DFT results

Task: estimate the LDA result for polar orthorhombic (Pca21) Hf0.5Zr0.5O2 with Dy on 6.25% of the cation sites and compensating vacancies on 1.56% of the O sites (stress-free, one quasi-random Hf15Zr15Dy2O63 cell, single domain, axis 1 the long one and 3 along the polarization as counted from fluorite) (remark: not checked against measurements).
Answer: piezoelectric tensor component e33 -1.54 C/m2, piezoelectric tensor component e31 -0.92 C/m2, piezoelectric tensor component e32 -1.48 C/m2, piezoelectric tensor component e15 -0.10 C/m2 and piezoelectric tensor component e24 0.72 C/m2

Q: What does r²SCAN+rVV10 give for yttrium-doped ZrO2 in the polar Pca2_1 phase, Y on 6.25% of cation sites with compensating V_O on 1.56% of O sites (biaxially strained (+1%) (111) film, one Zr30Y2O63 special quasi-random supercell, monodomain state, direction 1 the long axis and direction 3 the polar axis, with P measured from fluorite) (remark: not checked against measurements)?
A: The piezoelectric tensor component e33 is -1.33 C/m2, the piezoelectric tensor component e31 is -1.54 C/m2, the piezoelectric tensor component e32 is -1.81 C/m2, the piezoelectric tensor component e15 is -0.22 C/m2 and the piezoelectric tensor component e24 is 0.73 C/m2.